Calculated properties

1. Ag2BeSiS4 (I-4): evGW0 from r²SCAN evGW0 direct band gap 3.90 eV
2. Mg2Sn2As3P (C2): evGW0 from r²SCAN evGW0 direct band gap 1.75 eV
3. scheelite-type PbMoO4: evGW0 from r²SCAN evGW0 direct band gap 4.78 eV
4. Mg2HgS3 (Cc): evGW0 from r²SCAN evGW0 direct band gap 3.54 eV
5. spinel ZnIn2O4 (Fd-3m): evGW0 from r²SCAN evGW0 direct band gap 3.53 eV
6. CsZr2(AsO4)3 (R-3c): evGW0 from r²SCAN evGW0 direct band gap 7.94 eV
7. BiScO4 (P2/c): evGW0 from r²SCAN evGW0 direct band gap 2.96 eV
8. Pb2Bi2Se5 (P-3m1): evGW0 from r²SCAN evGW0 direct band gap 0.81 eV
9. KYRuH6 (F-43m): evGW0 from r²SCAN evGW0 direct band gap 4.00 eV
10. Zn4Ti5SnO16 (Cm): evGW0 from r²SCAN evGW0 direct band gap 5.10 eV
11. ZnHfN2 (P3m1): evGW0 from r²SCAN evGW0 direct band gap 3.90 eV
12. Ga3AlP4 (I-42m): evGW0 from r²SCAN evGW0 direct band gap 2.57 eV